Computed values

Formula; Symmetry; System; Theory; Remark; Electron band mass [m0]
carbon dioxide-III; Cmce; -; rev-vdW-DF2; -; 0.73
LiSr2CuO4; P4/mmm; -; HSE; -; 1.12
V₂MoO₈ (vanadium molybdenum oxide); C2; -; r²SCAN; -; 0.91
titanite-type CaSi₂O₅; C2/c; -; mBJ; -; 0.52
TlHBr2; I4/mcm; +4.5% shear strain between [110] and [001]; GLLB-SC; -; 0.36
C₇H₅Br₂NO₂; P1̄; under uniaxial strain of -2% in the [001] direction; rVV10; doubtful; 5.27
LaTaN₂O; Fmmm; -; GGA-PBEsol; -; 0.34
La2Zr2O7; C2/m; -; r²SCAN; -; 0.54
Nb₂MoO₈ (niobium molybdenum oxide); Cmm2; -; r²SCAN; -; 1.53
CaGe₄O₉; C2; (010) plane strained biaxially by +0.5%; r²SCAN; -; 0.36
ordered Na₀.₅Li₀.₅Sn₂Cl₅; I422; -; rev-vdW-DF2; -; 0.58
Al₄GaNP₄; Imm2; +2% strain along [001], no Poisson relaxation; PBEsol+D3(BJ); -; 0.18
Cs3KAg2P2; Pm; -; HSE; -; 0.40
C4Br2F6Te; C2/c; -; vdW-DF2; -; 2.39
C8H20Cu2I2N4S4; P-1; at 2 GPa; r2SCAN+D3(BJ); doubtful; 3.93
C₂H₈CdN₂O₄Te₂; P2₁/c; at 8 GPa; r²SCAN; -; 1.14
C₅FeO₅; C2/c; (100) plane strained biaxially by +1.2%; r2SCAN+D3(BJ); -; 4.00
LiScO₂ (lithium scandium oxide); R3̄m; -; PBEsol+U; -; 0.57
ordered Sr₀.₅Ca₀.₅O; R3̄m; (0001) plane strained biaxially by -1%; HSE; -; 0.52
C₅H₈NO₃PS; P2₁/c; at 4.5 GPa; DFT-LDA; doubtful; 5.74
Zn3STe2; P3m1; -; HSE; -; 0.18
C₁₈H₁₀S₄; P1̄; at 4 GPa; r2SCAN+rVV10; -; 0.72
AgZn₂GaS₄ (silver zinc gallium sulfide); Aem2; -; r2SCAN-L; -; 0.18
K₂Au₂TiTe₄ (potassium gold titanium telluride); C222; -; r²SCAN; -; 0.50
C₃H₅N₉; P1̄; at 1.5 GPa; rVV10; -; 2.01
C₄H₉Cl₂F₃O₃PSSb; P2₁/c; -; HSE06+D3(BJ); doubtful: the cell isn't fully relaxed; 2.55
GaAlBSb₃; Cm; -; HSE; -; 0.22
BeZnSe₂ (beryllium zinc selenide); Cm; -; GGA-PBEsol; -; 0.17
AlBiSiS; P3m1; -; r2SCAN+D3(BJ); -; 0.21
ordered LiIn₀.₅Ga₀.₅SeTe; C2; -; rVV10; -; 0.20
P₄SO₆; P2₁/c; -; PBEsol+D3(BJ); -; 1.49
Na₅AgAs₂ (sodium silver arsenide); R3̄m; -; GGA-PBEsol; -; 0.12